Calculated properties

Fe$_{2}$MoP$_{12}$ in Pbcn by r2SCAN shifted to the HSE06 gap => refractive index at 589 nm for light polarized along a 4.82, RI at 589 nm (along b) 4.76, n (E ∥ c, λ = 589 nm) 4.60
RhNbHf$_{2}$ in P4/mmm by DFT-r2SCAN => bandwidth of hyperbolic dispersion 0.00 eV, average interband dielectric loss factor ε″ over the 800–2500 nm band 50
TlAgCo2Br6 in C2/c by r2SCAN+U+rVV10 => electric field gradient V$_{zz}$ at Tl 6.28 ×10²¹ V/m², asymmetry parameter of the electric field gradient at Tl 0.15, electric field gradient V$_{zz}$ at Ag 2.67 ×10²¹ V/m², asymmetry parameter of the electric field gradient at Ag 0.22, electric field gradient V$_{zz}$ at Co -0.67 ×10²¹ V/m², asymmetry parameter of the electric field gradient at Co 0.46
BaMgSi in P4/nmm by DFT-r2SCAN => CIELAB lightness L* 76, CIELAB a* -2, colour coordinate b* 3, CIE 1976 a,b chroma 3